First-principles data

Ti2Cr3Co (space group No. 166) by r2SCAN meta-GGA => Cr quadrupolar coupling magnitude 7.41 MHz, highest Cr NQR frequency 3.80 MHz, electric field gradient V_zz at Co -5.27 ×10²¹ V/m², EFG asymmetry parameter η at the Co site 0.70, Co quadrupolar coupling magnitude 53.5 MHz, highest Co NQR frequency 10.9 MHz
MgNiSi2O6 (space group No. 61) by r2SCAN+U => Ni quadrupolar coupling magnitude 35.4 MHz, highest Ni NQR frequency 17.9 MHz
AuSb2As2 (space group C2/m) by r2SCAN+rVV10 => As quadrupolar coupling magnitude 33.6 MHz, highest As NQR frequency 16.8 MHz
K2CuPd3F12 (space group No. 12) by r2SCAN+U => Cu quadrupolar coupling magnitude 98.2 MHz, highest Cu NQR frequency 49.1 MHz
C11H10BrNO2 (space group P21) by r2SCAN+rVV10 => Br quadrupolar coupling magnitude 506 MHz, highest Br NQR frequency 253 MHz
KNbO(SeO3)2 (space group No. 36) by r2SCAN+rVV10 => Nb quadrupolar coupling magnitude 56.3 MHz, highest Nb NQR frequency 9.37 MHz, electric field gradient V_zz at Se -40.0 ×10²¹ V/m², EFG asymmetry parameter η at the Se site 0.37
Zr2ZnN (space group No. 194) by r2SCAN meta-GGA => Zn quadrupolar coupling magnitude 34.6 MHz, highest Zn NQR frequency 10.4 MHz, electric field gradient V_zz at N -0.36 ×10²¹ V/m², EFG asymmetry parameter η at the N site 0.00, N quadrupolar coupling magnitude 0.180 MHz, highest N NQR frequency 0.135 MHz
C17H16BrNO3S (space group No. 2) by r2SCAN+rVV10 => S quadrupolar coupling magnitude 10.0 MHz, highest S NQR frequency 5.04 MHz, electric field gradient V_zz at Br 74.2 ×10²¹ V/m², EFG asymmetry parameter η at the Br site 0.07, Br quadrupolar coupling magnitude 554 MHz, highest Br NQR frequency 277 MHz
magnesium thiochromite (space group No. 164) by r2SCAN+rVV10 => Cr quadrupolar coupling magnitude 1.29 MHz, highest Cr NQR frequency 0.645 MHz
C15H24CrN3 (space group No. 146) by r2SCAN+rVV10 => Cr quadrupolar coupling magnitude 2.11 MHz, highest Cr NQR frequency 1.05 MHz
USbS (space group No. 129) by r2SCAN meta-GGA => S quadrupolar coupling magnitude 5.05 MHz, highest S NQR frequency 2.52 MHz
C10H8CdN2O2S2 (space group No. 14) by r2SCAN+rVV10 => S quadrupolar coupling magnitude 33.2 MHz, highest S NQR frequency 16.9 MHz